At the RPBE ΔSCF on r2SCAN+rVV10 geometries level, a surface Ru atom (bonded to 9 Ru, and to 2 C of the adsorbate; 0.2 Å above the adsorbate-free surface's top heavy atom) beside intact adsorbed 1,3-dimethylimidazol-2-ylidene on adsorbate-free Ru(0001) (adsorbate coverage of 0.99 per nm²) (remark: its lab check passed, but had no case like this) shows a Ru 3d5/2 core-level binding energy (CLBE, Fermi-level reference, aligned to one measured peak) of 279.70 eV and a Ru 3d5/2 core-level shift with respect to the substrate line of -0.29 eV.